Computed values

Compound, Space group, System, Method, Remark, Enthalpy of formation [eV atom⁻¹]
Pb₃S₂Te, C2/m, C2/m ordered phase, AM05, doubtful: it includes the strain energy of another functional's geometry, -0.5